DFT results

Formula; Symmetry; Theory; Result
TlCu2ZrF8; C2/m; r2SCAN; density of states at the Fermi level with spin-orbit coupling 0.37 per eV per atom
MoIrPt; Imm2; r2SCAN; density of states at the Fermi level with spin-orbit coupling 0.73 per eV per atom
ScPtGa5; P4/mmm; r2SCAN; density of states at the Fermi level with spin-orbit coupling 0.33 per eV per atom
HfZr2Co2Pd2As4; Pm; r2SCAN; density of states at the Fermi level with spin-orbit coupling 0.33 per eV per atom
Y8Ge3SbTe4; R-3m; r²SCAN+rVV10; density of states at the Fermi level with spin-orbit coupling 0.17 per eV per atom
HfZrIn; I4mm; r2SCAN; density of states at the Fermi level with spin-orbit coupling 0.45 per eV per atom
Sc2Pt4GaSi; Amm2; r2SCAN; density of states at the Fermi level with spin-orbit coupling 0.26 per eV per atom
CaPd7Au4; P-1; r2SCAN; density of states at the Fermi level with spin-orbit coupling 0.39 per eV per atom
NdAuIn; P-62m; r2SCAN; density of states at the Fermi level with spin-orbit coupling 0.43 per eV per atom
MgIrCuGa; F-43m; r2SCAN; density of states at the Fermi level with spin-orbit coupling 0.35 per eV per atom
Sr3Ca7Au4; C2/m; r2SCAN; density of states at the Fermi level with spin-orbit coupling 0.74 per eV per atom
Ni3Rh2Pt3; Immm; r2SCAN; "density of states at the Fermi level with spin-orbit coupling 0.91 per eV per atom; cohesive energy with SOC 5.03 eV/atom"
PdCuSn4; I4/mcm; r2SCAN; density of states at the Fermi level with spin-orbit coupling 0.36 per eV per atom
PuSn2; I4_1/amd; r2SCAN; density of states at the Fermi level with spin-orbit coupling 0.95 per eV per atom
SbHBrCl6; P1; r²SCAN+rVV10; density of states at the Fermi level with spin-orbit coupling 0.23 per eV per atom
Y3RhIr2; P4/mmm; r2SCAN; "density of states at the Fermi level with spin-orbit coupling 0.28 per eV per atom; cohesive energy with SOC 5.90 eV/atom"
Ti2TaW2Mo4; C2/m; r2SCAN; density of states at the Fermi level with spin-orbit coupling 0.72 per eV per atom
Ti2MnIr; P4/mmm; r2SCAN; "density of states at the Fermi level with spin-orbit coupling 0.20 per eV per atom; cohesive energy with SOC 5.37 eV/atom"
Sr2Pt7AlP3; I-4m2; r2SCAN; density of states at the Fermi level with spin-orbit coupling 0.31 per eV per atom
PtAuSb4; P2_1/c; r2SCAN; density of states at the Fermi level with spin-orbit coupling 0.43 per eV per atom
Mg3Au4Zn2; C2/m; r2SCAN; density of states at the Fermi level with spin-orbit coupling 0.27 per eV per atom
UV2Al20; Fd-3m; r2SCAN; density of states at the Fermi level with spin-orbit coupling 0.41 per eV per atom
PdCu5Au6; Immm; r2SCAN; density of states at the Fermi level with spin-orbit coupling 0.29 per eV per atom
LiLaTe; P-6m2; r²SCAN+rVV10; density of states at the Fermi level with spin-orbit coupling 0.09 per eV per atom